Calculations on interstitial C at an asymmetric Σ33 GB in bcc Mo, 33.6° (-2 -13 5)/(-3 -3 2) (site ranked 56 of 76 from the most stable by a learned potential, 0.72 solute atoms per nm²) with RPBE (remark: not checked against measurements) yield a segregation energy from its most stable site in bulk Mo (negative if bound) of -0.28 eV.